Simulation summary

Q: What does PBEsol+D3(BJ) give for Ge3SiO8 (space group #65) ((001) plane strained biaxially by +1%)?
A: The computed E_gap is 2.01 eV.

Task: estimate the LDA result for BaSrZr2O6 (space group Amm2) (-1.5% biaxial strain in the (001) plane).
Answer: total energy per atom referenced to zero strain 6.664 meV atom⁻¹ and direction-averaged in-plane stress σip (positive for tension) -5.006 GPa

Task: estimate the rSCAN result for a free-standing 2D crystal of CdBiSbTe4.
Answer: valence band maximum below the vacuum level 5.29 eV

Task: estimate the PBE+D3 result for CdZn4Se5 (space group #119) ((100) plane strained biaxially by -2%).
Answer: electron effective mass 0.09 m_e